First-principles data

## triclinic Te2Se2O3 (P1, no. 1)
r²SCAN+rVV10 results
density: 5.19 g/cm³
energy above competing phases: 30 meV/atom
cohesive energy: 3.40 eV/atom